r2SCAN+rVV10 gives Sn6As2Se3S (space group C2/m, no. 12) a ρλ product along the least favorable axis of 26.9 ×10⁻¹⁶ Ω m².